compound & space group & system & theory & remark & result \\
\hline
TiRh & P4/mmm & -3% uniaxial strain along [001] & HSE06 & - & average Fermi velocity 5.667 10⁵ m/s \\
Ni7Ag2 & P-62m & on the lattice of Ni7Cu2 & PBEsol & - & polycrystalline transverse sound velocity 2.125 km/s; Debye temperature (elastic) 326.6 K \\
intermetallic ScRhSnAl4 & P4/mmm, No. 123 & - & r2SCAN+SOC & - & near-Fermi-level density of states (DOS, window half-width ≈ 0.2 eV) 0.297 states/eV per atom \\
Ni2O3 & Ia-3 & - & PBEsol & - & calculated VBM–CBM gap 0.0 eV \\
silver aluminum selenide (AgAlSe2) & R3m, No. 160 & - & r²SCAN & - & near-Fermi-level density of states (DOS, window half-width ≈ 0.2 eV) 0.087 states/eV per atom \\
intermetallic YPtAu4 & F-43m, No. 216 & - & SevenNet-l3i5 (machine-learned potential) & - & longitudinal sound speed in the polycrystalline material 3.379 km/s; polycrystalline transverse sound velocity 1.319 km/s; Debye temperature (elastic) 164.8 K \\
intermetallic Co3Pt3Cu & Cm, No. 8 & - & PBEsol & - & average volume per atom 13 A^3/atom \\
In3PAs2 & Imm2 & -0.8% biaxial strain in the (001) plane & PBEsol & - & E_strain 0.873 meV atom⁻¹; average of the two in-plane principal stresses (tension taken as positive) -0.638 GPa \\
C16H4Cl4N4 & P-1, No. 2 & under biaxial strain of -0.5% in the (010) plane & r2SCAN+D3(BJ)-ATM & - & E_strain 0.035 meV atom⁻¹; average of the two in-plane principal stresses (tension taken as positive) -0.080 GPa \\
intermetallic Pt3AuPd2Cu6 & I4mm, No. 107 & under biaxial strain of -1.5% in the (100) plane & r²SCAN & - & E_strain 4.706 meV atom⁻¹; average of the two in-plane principal stresses (tension taken as positive) -3.721 GPa \\
nickel lead hydride (NiPbH6) & R-3m, No. 166 & - & HSE06 & - & average volume per atom 9 A^3/atom \\
Mg2SiTe4 & I-42m, No. 121 & - & WC & without LO-TO splitting & highest phonon wavenumber at q = 0 (without LO–TO splitting) 370 cm^-1 \\